Simulation summary

1. (100) NiSi₂P₃ surface [Imm2, #44], slab thickness = 5.2 Å: r2SCAN+rVV10 density of states N(E) averaged over approximately E_F ± 0.2 eV 0.375 states/eV per atom
2. HfPt6Cu [P4/mmm], neutral H interstitial, 32-atom cell: GGA-PBEsol density of states N(E) averaged over approximately E_F ± 0.4 eV 0.712 states/eV per atom
3. MgPt₆Bi [P4/mmm, #123], neutral V(Bi) center, simulation box of 32 atoms: GGA-PBEsol density of states N(E) averaged over approximately E_F ± 0.4 eV 0.686 states/eV per atom
4. In₂SSe₂, Te(Se) center (site 1 of 2) in a sheet, 1 out of 8: HSE theoretical largest energy gap near the Fermi level 1.987 eV, theoretical gap between the highest occupied and lowest unoccupied levels 1.987 eV
5. Hf₄VC₅ [I4/mmm, #139]: r2SCAN+SOC density of states N(E) averaged over approximately E_F ± 0.4 eV 0.289 states/eV per atom
6. CsC₂O₂ [C2/m, #12], neutral Csᵢ center, relative to the pure elements, supercell of 40 atoms: MACE-MPA-0 (machine-learned potential) (remark: doubtful: it relaxed to a cell whose proportions differ from the given one's by over 8%) E_f -0.39 eV
7. BaCaZnSb₂ [Cmc2₁, #36], neutral Zn(Ca) center, simulation box of 30 atoms: r²SCAN average displacement of first-nearest-neighbor atoms away from the defect site -0.044 Å, largest host-atom relaxation distance 0.308 Å
8. wurtzite-stannite copper cadmium germanium sulfide [Pmn2₁, #31], Hg(Cd) center, 12.5% Hg doping: BEEF-vdW theoretical largest energy gap near the Fermi level 0.333 eV, theoretical gap between the highest occupied and lowest unoccupied levels 0.333 eV [experiment: undoped Cu2CdGeS4 (orthorhombic, Pmn21): band gap 2.05 eV]
9. (100) TaW₆ surface [I4/mmm, #139], slab thickness = 7.9 Å: r²SCAN surface energy per unit area 4.30 J/m^2
10. (112̄0) MgHfAs₂ surface [R3m, #160], slab thickness = 3.8 Å: GGA-PBEsol theoretical VBM–CBM gap 0.44 eV
11. ScNi9In2 [C2/m]: HSEsol (remark: doubtful: the run may have ended in a false, metastable or unconverged electronic or spin state) density of states N(E) averaged over approximately E_F ± 0.4 eV 0.317 states/eV per atom, spin polarisation of the electronic states near the Fermi level -12.29 %, maximum site-projected spin moment 1.008 μB
12. B₆P₅Sb [Cm, #8], Ge(P) center (site 4 of 5), 1 out of 10: GGA-PBEsol substitution energy 1.78 eV
13. BaHfS3 [Pnma], (001) surface, 3.5 Å film: HSE theoretical VBM–CBM gap 1.59 eV
14. Au₄Cu₄Ge [I4/mmm, #139]: r²SCAN cell length a 8.476 Å, unit-cell edge length c 3.752 Å
15. MgTl2SnTe4 [I-42m], Pb substituting for Sn, 1 in 4: r²SCAN cell length a 8.658 Å, unit-cell edge length c 7.222 Å, average distance from the dopant site to its 4 nearest neighbors 2.878 Å, ΔV/V (per-atom volumes) 0.194 %
16. Au₂AsPO₈ [C2, #5]: N12 (remark: doubtful: it relaxed to a cell whose proportions differ from the given one's by over 8%) electron effective mass m* 4.24 m_0
17. (001) orthorhombic perovskite NaCoF₃ surface, slab thickness = 10.7 Å: PBEsol+DMFT (remark: not the ground state) long-time d-shell moment in the paramagnet (maximum over sites) 2.935 μB, maximum equal-time d-shell moment 2.946 μB
18. NbCoAl₅ [P4/mmm, #123]: r²SCAN cell length a 4.032 Å, unit-cell edge length c 6.519 Å, mass per unit volume 4.493 g/cm³, average distance from each atom to its closest neighbor 2.516 Å, mean Nb–neighbor distance (12 nearest neighbors) 2.827 Å
19. Mg4Mo3WN8 [Imm2]: r²SCAN ΔH_f -1.12 eV atom⁻¹
20. Ba3SrTa2O9 [P-3m1], Cs substituting for Ba (12-fold site), 11.1% Cs: GGA-PBEsol net spin magnetic moment per cell 1 μB, maximum site-projected spin moment 0.108 μB
21. Hf₂RuAu₆ [C2/m, #12]: HSE12s theoretical VBM–CBM gap 0.00 eV
22. Pb₄SeTe₂S [Cmmm, #65]: SevenNet-0 (machine-learned potential) Hill-averaged shear modulus G_H 19.25 GPa, aggregate Young's modulus Y (VRH) 49.17 GPa, highest phonon frequency at q = 0 for the cell used in the calculation 180.6 cm^-1, Poisson's ratio from the Hill-averaged bulk and shear moduli 0.277, longitudinal sound velocity v_l (polycrystalline) 2.858 km/s, polycrystalline transverse sound velocity 1.586 km/s
23. (100) MgZnO₂ surface [Pmma, #51], slab thickness = 14.8 Å: vdW-DF2 (remark: doubtful: it includes the strain energy of another functional's geometry) surface energy per unit area 0.64 J/m^2
24. TiCo₂Cu [P4/mmm, #123], neutral Co(Ti) center, relative to the pure elements, supercell of 32 atoms: GGA-PBEsol E_f 2.00 eV